Computed values

At the HISS level, an S vacancy near the interface between amorphous SiO$_2$ and monolayer MoS$_2$, SiO$_2$ on top (1.5 Å inside the 1L-MoS$_2$ from interface 1, site with 3 bonds to Mo) (remark: one site in one model; a nearby site is lower; a lower state of another sort isn't counted; includes a wider rearrangement of the stack; not converged with the cell's size; a broken-symmetry spin state; the same calculation in HSE06 missed its lab check) shows an effective U for charge state -1 of 0.91 eV.